We ran PBE on KCl (P6_3/mmc, no. 194) and found that its density ρ is 1.554 g cm⁻³, its mean nearest-neighbour distance is 3.115 Å, its a is 5.395 Å, its cell parameter along the c axis is 6.321 Å and its shortest K–X distance (X any atom) is 3.115 Å. Measurements on KCl (sylvite, Fm-3m) find a density of 2 g/cm³.

We ran PBE on MgLu2C2 (P-3m1) and found that its density ρ is 8.632 g cm⁻³, its mean nearest-neighbour distance is 2.459 Å, its a is 4.141 Å, its cell parameter along the c axis is 5.160 Å and its mean distance between the lutetium site and the 4 closest atoms is 2.437 Å.

We ran r2SCAN on Mg5Zn2Se7 (Immm) and found that its density ρ is 4.783 g cm⁻³, its mean nearest-neighbour distance is 2.697 Å, its a is 3.836 Å, its unit-cell edge length b is 5.429 Å, its cell parameter along the c axis is 26.84 Å and its mean distance between the selenium site and the 6 closest atoms is 2.713 Å.

When CrCoNi2B4 (Pm, no. 6) is calculated with PBE, the density ρ is 6.960 g cm⁻³, the mean nearest-neighbour distance is 1.964 Å, the a is 4.030 Å, the unit-cell edge length b is 2.994 Å, the cell parameter along the c axis is 5.370 Å and the ∠(a, c) of the conventional cell is 90.91 degrees.

We ran PBE on TiAg (P-6m2, no. 187) and found that its density ρ is 7.474 g cm⁻³, its mean nearest-neighbour distance is 2.856 Å, its a is 2.856 Å, its cell parameter along the c axis is 4.899 Å and its mean distance between the silver site and the 12 closest atoms is 2.904 Å.

We ran PBEsol on Mg2CdWTe6 (Fm-3m, no. 225) and found that its density ρ is 5.742 g cm⁻³, its mean nearest-neighbour distance is 2.901 Å, its a is 10.87 Å and its shortest W–X distance (X any atom) is 2.647 Å.

We ran r2SCAN on BaAl2ZrO6 (P4/mmm, no. 123) and found that its density ρ is 6.007 g cm⁻³, its mean nearest-neighbour distance is 1.998 Å, its a is 3.744 Å, its cell parameter along the c axis is 7.463 Å and its mean distance between the zirconium site and the 12 closest atoms is 2.519 Å.

We ran PBEsol on ordered Cd0.75Mg0.25Se0.75Te0.25 (P3m1, no. 156) and found that its density ρ is 5.134 g cm⁻³, its mean nearest-neighbour distance is 2.637 Å, its a is 4.364 Å, its cell parameter along the c axis is 14.24 Å and its mean distance between the magnesium site and the 4 closest atoms is 2.692 Å.